DFT results

| compound | symmetry | theory | result |
|---|---|---|---|
| orthorhombic Ti4InN | No. 63 | r²SCAN | N 2p orbital occupancy per atom 4.2; occupied N 2p band center relative to the Fermi level -5.29 eV |
| monoclinic AuGaSe2 | No. 9 | r2SCAN+rVV10 | elastic modulus c11 79.9 GPa; elastic modulus c12 29.7 GPa; elastic modulus c13 37.4 GPa; elastic modulus c22 45.7 GPa; elastic modulus c23 25.1 GPa; elastic modulus c33 37.9 GPa |
| monoclinic Cs2Sn3Cl8 | No. 12 | r2SCAN+rVV10 | V/N 34 Å^3/atom |
| BaNd2PtO5 | P4/mbm | r²SCAN | mean atoms-in-molecules (AIM) charge on Ba 1.55 e; mean atoms-in-molecules (AIM) charge on Nd 2.15 e; mean atoms-in-molecules (AIM) charge on Pt 0.69 e; mean atoms-in-molecules (AIM) charge on O -1.31 e |
| tetragonal YMg8Zn4 | No. 139 | r²SCAN | spectral width of the hyperbolic regime 0.00 eV; average imaginary part of the interband relative permittivity (800–2500 nm) 61 |
| K2MoBr5Cl | C2 | r2SCAN+U+rVV10 | max. atomic-sphere spin moment ms 1.46 Bohr magnetons |
| Zr9Ni11 | I4/m | r²SCAN | (ρλ)_max (worst transport axis) 26.6 ×10⁻¹⁶ Ω m² |
| tetragonal NiRh2InC | No. 123 | r²SCAN | unscreened plasma frequency 3.39 eV; root-mean-square Fermi velocity 2.99 ×10⁵ m/s; ρ0 × λ 14.2 ×10⁻¹⁶ Ω m²; plasma frequency along the direction where it is lowest 3.25 eV; largest intraband plasma frequency 3.64 eV; ρλ product along the best axis 12.9 ×10⁻¹⁶ Ω m² |
| tetragonal Ni4As | No. 87 | r²SCAN | nearest-neighbour bond length d(Ni–As) 2.40 Å |
| Cs4La3PuTe8 | R-3m | HSE06 | theoretical E_gap 1.9 eV |
| cubic NbCrRuZn | No. 216 | r²SCAN | Fermi-level density of states 0.051 per eV per atom |
| tetragonal Mn2Pd9Sb | No. 123 | r²SCAN | avg. Bader vol. (Mn) 11.0 Å3; avg. Bader vol. (Pd) 16.1 Å3; avg. Bader vol. (Sb) 16.7 Å3 |